Computed values

triclinic As2S5SeSn3 (P1, #1), +1% biaxial strain in the (010) plane, other dimensions held / PET-OMAD-S (machine-learned potential) / lowest zone-center optical phonon frequency (negative if imaginary) 44.29 cm^-1
trigonal Cd2HgTe6Zn3 (P3m1, #156) / r2SCAN / lowest zone-center optical phonon frequency (negative if imaginary) 17.66 cm^-1
cubic Co2LiSi (Fm-3m, #225), on the lattice of MnCo2Si / PBEsol / lowest zone-center optical phonon frequency (negative if imaginary) 217.3 cm^-1
hexagonal AlNTi2 (P63/mmc, #194), +1% biaxial strain in the (0001) plane / LDA / lowest zone-center optical phonon frequency (negative if imaginary) 109.8 cm^-1